Simulation summary

Within DFT-PBE, rhombohedral PbSiGe₂ (R3m, rhombohedral) is found to have a lattice parameter a of 4.227 Å, a lattice parameter c of 21.12 Å, a mass density of 5.802 g/cc, an average nearest-neighbor distance ⟨dNN⟩ of 2.516 Å and a shortest interatomic distance d_min of 2.417 Å.
Within DFT-PBE, silicon replacing boron (SiB) in tetragonal AlBAs₂ (P4̄m2, tetragonal) (25% Si-doped) is found to have a lattice parameter a of 3.792 Å, a lattice parameter c of 5.450 Å, a ⟨d⟩ from the doped site to its 4 NNs of 2.407 Å and a ΔV/V (per-atom volumes) of 5.718 %.